crystal & case & theory & result \\
\hline
reactant complex of the gas-phase abstraction Al(CH3CH(CH3)O)(CH3)2 + OH → Al(CH3CH(CH3)O)(CH2)(CH3) + H2O & doublet state & ωB97X-D3(BJ) & C-H internuclear distance for the bond broken in going from reactants to products 1.09 Å; Mayer bond index of the C-H bond that the reaction cleaves 0.95; distance between the O and H atoms that become bonded in the reaction 3.01 Å; O–H Mayer BO (bond made in the reaction) 0.00 \\
vapor-phase conversion of RhCl(PF₃)₂ into RhH(CH₃)Cl(PF₃)₂ via CH₄ oxidative addition & - & ωB97X-D3(BJ) & product C-H distance for the bond that was broken 2.58 Å; C–H Mayer bond order in the product (broken bond) 0.03; Rh-C distance in the product (new bond) 2.08 Å; Rh–C Mayer bond order in the product (new bond) 0.90; Rh-H distance in the product (new bond) 1.50 Å; Rh–H Mayer bond order in the product (new bond) 0.92 \\
reactant complex of the gas-phase abstraction Ru(cymene)(tmm) + OH → Ru(cyclo[C(CH(CH2)(CH3))CHCHC(CH3)CHCH])(tmm) + H2O & doublet; cymene: p-cymene, tmm: trimethylenemethane & ωB97X-D3(BJ) & C-H internuclear distance for the bond broken in going from reactants to products 1.10 Å; Mayer bond index of the C-H bond that the reaction cleaves 0.96; distance between the O and H atoms that become bonded in the reaction 2.84 Å; O–H Mayer BO (bond made in the reaction) 0.00 \\
the reactant complex of the gas-phase abstraction Ti(N(CH3)2)4 + CH3 → Ti(CH3NCH2)(N(CH3)2)3 + CH4 & doublet & ωB97X-D3(BJ) & C-H internuclear distance for the bond broken in going from reactants to products 1.10 Å; Mayer bond index of the C-H bond that the reaction cleaves 0.92; distance between the C and H atoms that become bonded in the reaction 2.70 Å; C–H Mayer BO (bond made in the reaction) 0.02 \\
gaseous CH2CCH2 & - & PBE0-D3(BJ) & C-H bond length 1.08 Å; C-C distance 1.30 Å \\
the gas-phase abstraction Ir(EtCp)(cod) + H → Ir(cyclo[C(CH2CH2)CHCHCHCH])(cod) + H2 & cod: 1,5-cyclooctadiene & ωB97X-D3(BJ) & length of the reacting C–H bond in the first reactant 1.10 Å; C-H Mayer BO (reacting bond, reactant 1) 0.97; Hirshfeld charge q_Ir in reactant 1 0.19 e; Hirshfeld partial charge on C at the reaction center of the first reactant -0.12 e \\
transition state of the gas-phase abstraction Ru(cymene)(tmm) + OH → Ru(cyclo[C(C(CH3)2)CHCHC(CH3)CHCH])(tmm) + H2O & doublet path; cymene: p-cymene, tmm: trimethylenemethane & ωB97X-D3(BJ) & breaking carbon–hydrogen bond distance 1.39 Å; breaking-bond C-H MBO 0.46; O-H distance (forming bond) 1.26 Å; Mayer bond order between the bond-forming O and H atoms 0.45 \\
gas-phase oxidative addition WCp2 + CH4 → WH(CH3)Cp2 & - & ωB97X-D3(BJ) & product C-H distance for the bond that was broken 2.47 Å; C–H Mayer bond order in the product (broken bond) 0.00; W-C distance in the product (new bond) 2.24 Å; W–C Mayer bond order in the product (new bond) 0.98; W-H distance in the product (new bond) 1.70 Å; W–H Mayer bond order in the product (new bond) 0.89 \\
product complex of the gas-phase abstraction Ir(MeCp)(chd) + O → Ir(cyclo[C(CH2)CHCHCHCH])(chd) + OH & triplet; chd: 1,3-cyclohexadiene & ωB97X-D3(BJ) & C-H internuclear distance for the bond broken in going from reactants to products 4.37 Å; Mayer bond index of the C-H bond that the reaction cleaves 0.00; distance between the O and H atoms that become bonded in the reaction 0.96 Å; O–H Mayer BO (bond made in the reaction) 0.96 \\
gaseous SiH2(CH3)2 & - & PBE0-D3(BJ) & C-H bond length 1.09 Å; Si-C bond length 1.87 Å; Si-H bond length 1.49 Å \\
gaseous CH2FBr & name: bromofluoromethane & ωB97X-D3(BJ) & C(center)–H(ligand) distance 1.088 Å; C–F distance 1.362 Å; C–Br distance 1.929 Å; angle subtended at C by Br and F 110 °; angle subtended at C by Br and H 107 °; angle subtended at C by F and H 109 ° \\
the reactant complex of the gas-phase abstraction Pt(MeCp)(CH3)3 + CH3 → Pt(MeCp)(CH2)(CH3)2 + CH4 & doublet & ωB97X-D3(BJ) & C-H internuclear distance for the bond broken in going from reactants to products 1.10 Å; Mayer bond index of the C-H bond that the reaction cleaves 0.95; distance between the C and H atoms that become bonded in the reaction 2.99 Å; C–H Mayer BO (bond made in the reaction) 0.00 \\